We ran r²SCAN, from the Fermi surface on ScPd₂Ga (Fm3̄m) and found that its mean plasma frequency is 6.01 eV.
When Ca₂AuIn (P4/mmm) is calculated with r²SCAN, from the Fermi surface, the mean plasma frequency is 5.57 eV.
We ran r²SCAN+rVV10, from the Fermi surface on ThTe₃ (Cmcm) and found that its mean plasma frequency is 4.87 eV.
We ran r²SCAN, from the Fermi surface on NaTi₂O₃ (P3̄m1) and found that its mean plasma frequency is 2.39 eV.
We ran r²SCAN+rVV10, from the Fermi surface on Ca₅Pt₃Au₂As₅ (P6̄m2) and found that its mean plasma frequency is 4.14 eV.
We ran r²SCAN+rVV10, from the Fermi surface on HoMo6S8 (R-3) and found that its mean plasma frequency is 1.54 eV.
We ran r²SCAN, from the Fermi surface on D022-TiGa₃ and found that its mean plasma frequency is 4.83 eV.
When BaNiPbSn3 (Cmcm) is calculated with r²SCAN, from the Fermi surface, the mean plasma frequency is 4.31 eV.
When InTi4N3 (P-6m2) is calculated with r²SCAN, from the Fermi surface, the mean plasma frequency is 1.62 eV.
When ScFeB₂ (Pnma) is calculated with r²SCAN, from the Fermi surface, the mean plasma frequency is 1.36 eV.
We ran r²SCAN, from the Fermi surface on Zr₃Ru₂Rh₄B₆ (P1) and found that its mean plasma frequency is 1.61 eV.
When Ca₂Cu₂I (P6₃/mmc) is calculated with r²SCAN, from the Fermi surface, the mean plasma frequency is 3.89 eV.
When Ba₃PbN (P4/mmm) is calculated with r²SCAN, from the Fermi surface, the mean plasma frequency is 2.73 eV.
When Ba₃SnN (Pnma) is calculated with r²SCAN+rVV10, from the Fermi surface, the mean plasma frequency is 2.10 eV.
We ran r²SCAN+rVV10, from the Fermi surface on Ni8Bi8SI (P4) and found that its mean plasma frequency is 2.46 eV.
We ran r²SCAN, from the Fermi surface on SrPtP (P6₃/mmc) and found that its mean plasma frequency is 5.07 eV.
We ran r²SCAN+rVV10, from the Fermi surface on CaSc₃Zn₈ (Pmmm) and found that its mean plasma frequency is 4.51 eV.
When Pt₂Te₃ (R3̄m) is calculated with r²SCAN+rVV10, from the Fermi surface, the mean plasma frequency is 3.59 eV.
When VWP (Pnma) is calculated with r²SCAN, from the Fermi surface, the mean plasma frequency is 3.38 eV.
When TaWTe (P4/nmm) is calculated with r²SCAN, from the Fermi surface, the mean plasma frequency is 3.70 eV.
We ran r²SCAN, from the Fermi surface on CaHgSn (P6₃mc) and found that its mean plasma frequency is 1.53 eV.
When ThTc₂Al₃ (P6/mmm) is calculated with PBE, from the Fermi surface, the mean plasma frequency is 4.85 eV.
When Li₅Pt₂ (Ibam) is calculated with r²SCAN+rVV10, from the Fermi surface, the mean plasma frequency is 4.63 eV.
We ran r²SCAN, from the Fermi surface on Zr₃Ru₃SiAs₂ (P6̄2m) and found that its mean plasma frequency is 3.40 eV.
We ran r²SCAN, from the Fermi surface on HfMoSi (P6̄2m) and found that its mean plasma frequency is 2.58 eV.
When MoInSi2 (P4/mmm) is calculated with r²SCAN+rVV10, from the Fermi surface, the mean plasma frequency is 3.21 eV.
When Ca₂Zn₂Br (P6₃/mmc) is calculated with r²SCAN+rVV10, from the Fermi surface, the mean plasma frequency is 3.75 eV.
When Fe3Ru4Ge (Im-3m) is calculated with r²SCAN, from the Fermi surface, the mean plasma frequency is 3.83 eV.
We ran PBE, from the Fermi surface on TiVOs₂ (Fm3̄m) and found that its mean plasma frequency is 4.34 eV.
When Nb₃HTe₂ (Imm2) is calculated with r²SCAN+rVV10, from the Fermi surface, the mean plasma frequency is 3.26 eV.
When LiMnSe₂ (I4₁/amd) is calculated with r²SCAN, from the Fermi surface, the mean plasma frequency is 3.40 eV.
When LiRhSn₄ (I4/mcm) is calculated with r²SCAN, from the Fermi surface, the mean plasma frequency is 3.21 eV.